Computed values

When MnCr2VO8 (Cmmm, no. 65) is calculated with r2SCAN+U, the Mn 3d electron count per atom (filled states) is 4.8, the E_F-referenced center of mass of the occupied Mn 3d partial DOS is -4.88 eV, the Cr 3d electron count per atom (filled states) is 4.0, the E_F-referenced center of mass of the occupied Cr 3d partial DOS is -3.07 eV, the V 3d electron count per atom (filled states) is 2.8 and the E_F-referenced center of mass of the occupied V 3d partial DOS is -4.79 eV.
We ran r2SCAN+rVV10 on Fr2RbAlCl6 (Fm-3m, no. 225) and found that its Rb 4p electron count per atom (filled states) is 6.0, its mean energy of the filled rubidium 4p states measured from the valence band edge is -8.63 eV, its Al 3p electron count per atom (filled states) is 1.6, its Cl 3p electron count per atom (filled states) is 5.6 and its mean energy of the filled chlorine 3p states measured from the valence band edge is -1.19 eV.
When Eu3Zr(PO4)4 (Cm, no. 8) is calculated with r²SCAN, the Eu 5d electron count per atom (filled states) is 1.0, the E_F-referenced center of mass of the occupied Eu 5d partial DOS is -5.36 eV, the Eu 4f electron count per atom (filled states) is 6.4, the E_F-referenced center of mass of the occupied Eu 4f partial DOS is -0.83 eV, the Zr 4d electron count per atom (filled states) is 1.7 and the E_F-referenced center of mass of the occupied Zr 4d partial DOS is -5.93 eV.
When Ti2AgGa (P4/mmm) is calculated with r²SCAN, the Ti 3d electron count per atom (filled states) is 2.9, the E_F-referenced center of mass of the occupied Ti 3d partial DOS is -1.59 eV, the Ag 4d electron count per atom (filled states) is 9.7, the E_F-referenced center of mass of the occupied Ag 4d partial DOS is -5.30 eV, the Ga 4s electron count per atom (filled states) is 1.1 and the E_F-referenced center of mass of the occupied Ga 4s partial DOS is -7.03 eV.
When SmOI (P4/nmm, no. 129) is calculated with r2SCAN+rVV10, the Sm 5d electron count per atom (filled states) is 1.4, the mean energy of the filled samarium 5d states measured from the valence band edge is -2.84 eV, the O 2p electron count per atom (filled states) is 4.8, the mean energy of the filled oxygen 2p states measured from the valence band edge is -2.54 eV, the I 5p electron count per atom (filled states) is 5.4 and the mean energy of the filled iodine 5p states measured from the valence band edge is -1.33 eV.
When AuSn2S (R-3m, no. 166) is calculated with r²SCAN, the S 3p electron count per atom (filled states) is 4.5 and the E_F-referenced center of mass of the occupied S 3p partial DOS is -3.97 eV.
We ran r²SCAN on Rb4CaU3O12 (Im-3m, no. 229) and found that its O 2p electron count per atom (filled states) is 4.7 and its mean energy of the filled oxygen 2p states measured from the valence band edge is -1.84 eV.
When BaCeTcN4 (P21/m, no. 11) is calculated with r²SCAN, the Ba 5p electron count per atom (filled states) is 5.9, the mean energy of the filled barium 5p states measured from the valence band edge is -13.64 eV, the Ce 5d electron count per atom (filled states) is 1.4, the mean energy of the filled cerium 5d states measured from the valence band edge is -4.11 eV, the Ce 4f electron count per atom (filled states) is 1.2 and the mean energy of the filled cerium 4f states measured from the valence band edge is -0.56 eV.